First-principles data

trigonal ordered HfS1.25Se0.75 in P3m1, point defect Sc_{Hf} (site 2 of 4), 1 of 12 replaced / r2SCAN+D3(BJ) (remark: doubtful) / theoretical widest gap near the Fermi level 0.442 eV